DFT results

GGA-PBEsol run on Nb3Ge in Pm-3m (remark: doubtful: the k-mesh, or the interpolation on it, may be too coarse) finished: DOS within ~0.2 eV of EF = 0.895 states/eV per atom, mean Fermi speed = 3.321 10⁵ m/s
HSE06@PBE run on ordered In₀.₅Al₀.₅P₀.₅As₀.₅ in R3m, -1% (0001) biaxial strain finished: calculated Eg (direct) = 1.509 eV
PBE+D3 run on In₄PN₃ in P4̄3m finished: volume = 18.4 Å^3/atom
r²SCAN run on YPaO₄ in I4₁/amd, (001) biaxial strain, ε∥ = +4.5%, ε⊥ = 0 finished: nearest-neighbor distance averaged over all atoms = 2.361 Å, minimum first-shell distance around Pa = 2.345 Å, longest Pa–neighbour distance in the first coordination sphere = 2.345 Å
GGA-PBEsol run on InGaSb2 in P3m1, +2% uniaxial strain along [11-20] finished: lowest optical phonon frequency at Γ (imaginary shown as negative) = 28.33 cm⁻¹
r²SCAN run on ordered In₀.₅Al₀.₅N in P4/mmm finished: calculated Eg (direct) = 3.039 eV; vs measured: In0.5Al0.5N (alloy, wurtzite, P63mc): optical gap = 2.56 eV (film, sputtered on sapphire, degenerate n-type 10^20-10^21 cm-3, Burstein-Moss shifted)
r²SCAN run on Cu₂CdTiS₄ in I4̄2m finished: volume = 20.1 Å^3/atom
GGA-PBEsol run on ZnMn2O4 in I41/amd, -2.4% uniaxial strain along [001] (remark: not the ground state) finished: average transverse strain = 0.703 %
GGA-PBE run on cubic lanthanum aluminum oxide in Pm3̄m, (111) biaxial strain, ε∥ = +4.5%, ε⊥ = 0 finished: lowest optical phonon frequency at Γ (imaginary shown as negative) = -40.64 cm⁻¹
WC run on CaSrTi2O6 in P4mm finished: volume = 11.7 Å^3/atom
GGA-PBEsol run on GeSi₂O₆ in C222, -3% (001) biaxial strain finished: E_strained − E_unstrained = 9.889 meV/atom, mean biaxial stress (tension positive) = -3.423 GPa
GGA-PBE run on yttrium orthoscandate in P3m1 finished: lowest optical phonon frequency at Γ (imaginary shown as negative) = 148.5 cm⁻¹, direction-averaged optical dielectric constant = 4.756, direction-averaged n(0) = 2.181, double refraction (ne − no) = -0.069
revPBE+D3(BJ) run on ordered Al₀.₇₅Ga₀.₂₅As in P4̄3m, -1.5% (111) biaxial strain finished: calculated energy gap = 1.23 eV; vs measured: unstrained Al0.75Ga0.25As (alloy, F-43m): band gap = 2.0 eV (300 K, indirect, Schottky barrier photoresponse)
MACE-MPA-0 (machine-learned potential) run on ScGaO₃ in R3̄, R3̄-type order, 25% pairs of dissimilar atoms finished: volume = 11.0 Å^3/atom
GGA-PBE run on TiVCo₂Si₂ in Pmc2₁, uniaxial [001] strain of -2.4% finished: volume = 12.4 Å^3/atom
GGA-PBEsol run on Ge₆SeTe₅ in Cm, +2% (001) biaxial strain finished: volume = 26.0 Å^3/atom
GGA-PBEsol run on TiCoZn₂ in Fm3̄m, at the lattice parameters of TiPdZn₂ finished: net magnetization = 0.00 μ_B/atom
GGA-PBE run on SmB₅P in P4mm, uniaxial [001] strain of +3.6% finished: unit-cell edge length a = 4.215 Å, unit cell dimension c = 4.699 Å, calculated density = 4.682 g/cc, nearest-neighbor distance averaged over all atoms = 1.871 Å, minimum first-shell distance around P = 1.908 Å, longest P–neighbour distance in the first coordination sphere = 2.062 Å
GGA-PBEsol run on CoNi2Pd in I-4m2, on the lattice of CoNi2Cu finished: net magnetization = 0.81 μ_B/atom
GGA-PBE run on wurtzite gallium(III) antimonide in P6₃mc finished: unit-cell edge length a = 4.382 Å, unit cell dimension c = 7.224 Å, calculated density = 5.295 g/cc, nearest-neighbor distance averaged over all atoms = 2.689 Å; vs measured: GaSb (F-43m): density = 5.6 g/cm³
GGA-PBEsol run on PbSrZr₂O₆ in Amm2 finished: volume = 14.3 Å^3/atom
GGA-PBE run on Fe3Co2Ni7 in Pmmm, -2% biaxial strain in the (001) plane finished: longest Fe–neighbour distance in the first coordination sphere = 2.529 Å, out-of-plane strain ε⊥ for the (001) orientation = 2.330 %
GGA-PBEsol run on TiTaNb₂ in Pmmm finished: volume = 17.2 Å^3/atom
B3PW91 run on Hg3SeTe2 in P3m1, on the lattice of Cd3SeTe2 finished: calculated energy gap = 0.00 eV